In₄GaScN₆ (indium gallium scandium nitride) in Pmm2, no. 25
functional: GFN1-xTB (tight binding)
formation energy referenced to the Pmm2 phases of Ga₅ScN₆ and In₅ScN₆: -139.2 meV atom⁻¹